Calculated properties

tetragonal Ga<sub>5</sub>Mg<sub>2</sub> (space group I4/mmm), r2SCAN structure
functional: LAK + Boltzmann transport with a constant relaxation time
remark: the same calculation in r2SCAN missed its lab check on Hall coefficients for a constant mean free path; a component's sign depends on the scattering that is assumed
normal Hall coefficient at 295 K (low field along a, negative for n-type conduction): 5.64 ×10⁻¹⁰ m³/C
ordinary Hall coefficient R<sub>0</sub> in the low-field limit (T = 295 K, H ∥ c, negative for electrons): 1.44 ×10⁻¹⁰ m³/C
low-field ordinary Hall constant at 295 K, averaged over field directions (positive if hole-like): 4.24 ×10⁻¹⁰ m³/C

orthorhombic GaNiY (space group Pnma), r2SCAN structure, axes b < a < c
functional: r2SCAN + Boltzmann transport with a constant relaxation time
remark: this method missed its lab check on Hall coefficients for a constant mean free path; a component's sign depends on the scattering that is assumed
normal Hall coefficient at 295 K (low field along a, negative for n-type conduction): -0.971 ×10⁻¹⁰ m³/C
ordinary low-field Hall coefficient R<sub>H</sub> for B ∥ b at 295 K (negative for electrons): -5.78 ×10⁻¹⁰ m³/C
ordinary Hall coefficient R<sub>0</sub> in the low-field limit (T = 295 K, H ∥ c, negative for electrons): 0.521 ×10⁻¹⁰ m³/C
low-field ordinary Hall constant at 295 K, averaged over field directions (positive if hole-like): -2.08 ×10⁻¹⁰ m³/C

antiperovskite PbSc<sub>3</sub>B, r2SCAN structure
functional: LAK + Boltzmann transport with a constant mean free path
remark: the same calculation in r2SCAN missed its lab check; the mean Hall coefficient's sign depends on the scattering that is assumed
ordinary R<sub>H</sub> at 295 K (low-field limit, negative if electron-like): 2.66 ×10⁻¹⁰ m³/C

LiPt2 (space group Fd-3m), r2SCAN structure
functional: HSE06 + Boltzmann transport with a constant mean free path
remark: the same calculation in r2SCAN missed its lab check
ordinary R<sub>H</sub> at 295 K (low-field limit, negative if electron-like): 1.78 ×10⁻¹⁰ m³/C

ZrNi2Al5 (space group I4/mmm), r2SCAN structure
functional: PBEsol + Boltzmann transport with a constant relaxation time
remark: the same calculation in r2SCAN missed its lab check on Hall coefficients for a constant mean free path; so anisotropic that a polycrystal's value can lie far from the mean
normal Hall coefficient at 295 K (low field along a, negative for n-type conduction): 1.61 ×10⁻¹⁰ m³/C
ordinary Hall coefficient R<sub>0</sub> in the low-field limit (T = 295 K, H ∥ c, negative for electrons): -0.168 ×10⁻¹⁰ m³/C
low-field ordinary Hall constant at 295 K, averaged over field directions (positive if hole-like): 1.01 ×10⁻¹⁰ m³/C

cubic SnCuLi<sub>2</sub> (space group F-43m), r2SCAN structure
functional: LAK + Boltzmann transport with a constant relaxation time
remark: the same calculation in r2SCAN missed its lab check on Hall coefficients for a constant mean free path
ordinary R<sub>H</sub> at 295 K (low-field limit, negative if electron-like): 1.79 ×10⁻¹⁰ m³/C

rhombohedral Ca<sub>2</sub>N (space group R-3m)
functional: RPBE + Boltzmann transport with electron-phonon scattering
remark: the same calculation in r2SCAN missed its lab check on Hall coefficients for a constant mean free path; without dispersion, so weakly bound layers or chains may lie too far apart; so anisotropic that a polycrystal's value can lie far from the mean
normal Hall coefficient at 295 K (low field along a, negative for n-type conduction): -12.0 ×10⁻¹⁰ m³/C
ordinary Hall coefficient R<sub>0</sub> in the low-field limit (T = 295 K, H ∥ c, negative for electrons): -4.93 ×10⁻¹⁰ m³/C
low-field ordinary Hall constant at 295 K, averaged over field directions (positive if hole-like): -9.65 ×10⁻¹⁰ m³/C
phonon-limited μ<sub>H</sub> at 295 K (from directional averages): 72 cm²/(V s)

EuGe2-type BaSi<sub>2</sub>
functional: r2SCAN + Boltzmann transport with electron-phonon scattering
remark: this method missed its lab check on Hall coefficients for a constant mean free path
normal Hall coefficient at 295 K (low field along a, negative for n-type conduction): -4.79 ×10⁻¹⁰ m³/C
ordinary Hall coefficient R<sub>0</sub> in the low-field limit (T = 295 K, H ∥ c, negative for electrons): -6.50 ×10⁻¹⁰ m³/C
low-field ordinary Hall constant at 295 K, averaged over field directions (positive if hole-like): -5.36 ×10⁻¹⁰ m³/C
phonon-limited μ<sub>H</sub> at 295 K (from directional averages): 17 cm²/(V s)

tetragonal TlPd<sub>2</sub>Li (space group I4/mmm), r2SCAN structure
functional: LAK + Boltzmann transport with a constant mean free path
remark: the same calculation in r2SCAN missed its lab check; the mean Hall coefficient's sign depends on the scattering that is assumed; so anisotropic that a polycrystal's value can lie far from the mean
normal Hall coefficient at 295 K (low field along a, negative for n-type conduction): -0.936 ×10⁻¹⁰ m³/C
ordinary Hall coefficient R<sub>0</sub> in the low-field limit (T = 295 K, H ∥ c, negative for electrons): 1.64 ×10⁻¹⁰ m³/C
low-field ordinary Hall constant at 295 K, averaged over field directions (positive if hole-like): -0.079 ×10⁻¹⁰ m³/C

tetragonal Cd<sub>2</sub>Au<sub>4</sub>Ca (space group I4/mmm), r2SCAN structure
functional: HSE06 + Boltzmann transport with a constant relaxation time
remark: the same calculation in r2SCAN missed its lab check on Hall coefficients for a constant mean free path; a component's sign depends on the scattering that is assumed
normal Hall coefficient at 295 K (low field along a, negative for n-type conduction): 1.91 ×10⁻¹⁰ m³/C
ordinary Hall coefficient R<sub>0</sub> in the low-field limit (T = 295 K, H ∥ c, negative for electrons): 3.30 ×10⁻¹⁰ m³/C
low-field ordinary Hall constant at 295 K, averaged over field directions (positive if hole-like): 2.38 ×10⁻¹⁰ m³/C

tetragonal Sn<sub>2</sub>Au<sub>2</sub>Sr (space group P4/nmm), r2SCAN structure
functional: r2SCAN+SOC + Boltzmann transport with a constant mean free path
remark: the same calculation in r2SCAN missed its lab check
normal Hall coefficient at 295 K (low field along a, negative for n-type conduction): 4.63 ×10⁻¹⁰ m³/C
ordinary Hall coefficient R<sub>0</sub> in the low-field limit (T = 295 K, H ∥ c, negative for electrons): -1.99 ×10⁻¹⁰ m³/C
low-field ordinary Hall constant at 295 K, averaged over field directions (positive if hole-like): 2.42 ×10⁻¹⁰ m³/C

tetragonal Ir<sub>5</sub>TiMg<sub>2</sub>B<sub>2</sub> (space group P4/mbm), r2SCAN structure
functional: LAK + Boltzmann transport with a constant mean free path
remark: the same calculation in r2SCAN missed its lab check; the mean Hall coefficient's sign depends on the scattering that is assumed; so anisotropic that a polycrystal's value can lie far from the mean
normal Hall coefficient at 295 K (low field along a, negative for n-type conduction): 6.18 ×10⁻¹⁰ m³/C
ordinary Hall coefficient R<sub>0</sub> in the low-field limit (T = 295 K, H ∥ c, negative for electrons): -6.50 ×10⁻¹⁰ m³/C
low-field ordinary Hall constant at 295 K, averaged over field directions (positive if hole-like): 1.95 ×10⁻¹⁰ m³/C

La2B3Br (space group P-6m2), r2SCAN structure
functional: LAK + Boltzmann transport with a constant mean free path
remark: the same calculation in r2SCAN missed its lab check; the mean Hall coefficient's sign depends on the scattering that is assumed
normal Hall coefficient at 295 K (low field along a, negative for n-type conduction): -10.4 ×10⁻¹⁰ m³/C
ordinary Hall coefficient R<sub>0</sub> in the low-field limit (T = 295 K, H ∥ c, negative for electrons): 1.07 ×10⁻¹⁰ m³/C
low-field ordinary Hall constant at 295 K, averaged over field directions (positive if hole-like): -6.57 ×10⁻¹⁰ m³/C

ThCr2Si2-type Co<sub>2</sub>ScSi<sub>2</sub>, r2SCAN structure
functional: PBEsol + Boltzmann transport with a constant mean free path
remark: the same calculation in r2SCAN missed its lab check; a component's sign depends on the scattering that is assumed
normal Hall coefficient at 295 K (low field along a, negative for n-type conduction): 3.46 ×10⁻¹⁰ m³/C
ordinary Hall coefficient R<sub>0</sub> in the low-field limit (T = 295 K, H ∥ c, negative for electrons): -1.04 ×10⁻¹⁰ m³/C
low-field ordinary Hall constant at 295 K, averaged over field directions (positive if hole-like): 1.96 ×10⁻¹⁰ m³/C

B2 YMg (space group Pm-3m)
functional: RPBE + Boltzmann transport with electron-phonon scattering
remark: the same calculation in r2SCAN missed its lab check on Hall coefficients for a constant mean free path; may not be converged
ordinary R<sub>H</sub> at 295 K (low-field limit, negative if electron-like): -0.224 ×10⁻¹⁰ m³/C
μ<sub>Hall</sub> (T = 295 K, e-ph scattering only): 0.64 cm²/(V s)

orthorhombic RuNbP (space group Pnma), r2SCAN structure, axes b < a < c
functional: r2SCAN+SOC + Boltzmann transport with a constant mean free path
remark: the same calculation in r2SCAN missed its lab check; so anisotropic that a polycrystal's value can lie far from the mean
normal Hall coefficient at 295 K (low field along a, negative for n-type conduction): 11.9 ×10⁻¹⁰ m³/C
ordinary low-field Hall coefficient R<sub>H</sub> for B ∥ b at 295 K (negative for electrons): -6.14 ×10⁻¹⁰ m³/C
ordinary Hall coefficient R<sub>0</sub> in the low-field limit (T = 295 K, H ∥ c, negative for electrons): -8.25 ×10⁻¹⁰ m³/C
low-field ordinary Hall constant at 295 K, averaged over field directions (positive if hole-like): -0.822 ×10⁻¹⁰ m³/C